Simulation summary

Au2Cd (space group #71) / DFT (LDA) / density of states within about 0.2 eV of the Fermi level: 0.288 states/eV per atom / mean Fermi velocity: 13.02 10⁵ m/s
Ti2Os (space group P-3m1) / DFT-PBEsol / elastic constant C13: 155.8 GPa / elastic constant C33: 277.0 GPa / elastic constant C44: 88.32 GPa / largest spin moment on one atom: 0.814 μB / Poisson's ratio (Hill average): 0.332 / longitudinal speed of sound in a polycrystal: 5.354 km/s